## Ta2Ir (I4/mcm)
HSE06 hybrid DFT results
remark: doubtful: it includes the strain energy of another functional's geometry
formation enthalpy: -0.54 eV atom⁻¹